Calculated properties

Mn at the Σ3 (110) twist grain boundary in bcc Mo, substituting for Mo 1.2 Å from the boundary plane, one solute atom per 0.84 nm² by r²SCAN (remark: this method missed its lab check) => energy of the segregated solute minus that of the solute on a substitutional site in bulk Mo -0.06 eV